[DFT (r2SCAN)] CsRbAuP (Ama2), neutral Cs-on-Rb antisite, 32-atom cell: mean radial shift ⟨Δr⟩ of the defect's first neighbours (negative if inward) = 0.019 Å, displacement d_max of the most displaced host atom = 0.146 Å
[EAM (force field)] orthorhombic TiMo3 (Cmmm), (010) slab, 6.7 Å thin film: E_surf = 1.96 J m-2
[mBEEF] MgNiP (P63/mmc): mean density of states in a window of roughly ±0.4 eV centred on EF = 0.467 states/eV per atom
[r2SCAN+SOC] orthorhombic HfTe3Se (Ama2): volume per atom = 30.5 Å³/atom
[r2SCAN+D4+SOC] cubic BaSiF6 (Fm-3m), (001) slab, 12.8 Å thin film: E_surf = 0.31 J m-2
[PET-MAD-S 1.6 (machine-learned potential)] hexagonal V2ZnN (P6_3/mmc), (10-10) slab, 5.0 Å thin film: E_surf = 2.28 J m-2
[DFT (r2SCAN)] trigonal Ti9VSi6 (P312), neutral oxygen at an interstitial site, 32-site supercell: displacement d_max of the most displaced host atom = 0.072 Å
[rVV10] rhombohedral Nb2CSe2 (R-3m): minimum optical phonon frequency ω_min at the Γ point (imaginary modes negative) = 102.8 cm⁻¹
[DFT (PBEsol)] orthorhombic HfZrCu3 (Cmcm), (010) slab, 12.6 Å thin film: electron work function = 3.42 eV
[DFT (PBEsol)] rhombohedral Sr2PdZn (R3m) (remark: doubtful): average electron speed at the Fermi level = 4.336 10⁵ m/s
[GW (G0W0@r2SCAN)] orthorhombic AgAlSSe (I2_12_12_1): calculated widest DOS gap near the Fermi level EF = 2.577 eV, calculated gap between the highest occupied and lowest unoccupied levels = 2.577 eV
[r2SCAN+SOC] triclinic Ba4Sr4Ca5 (P-1): mean density of states in a window of roughly ±0.4 eV centred on EF = 1.389 states/eV per atom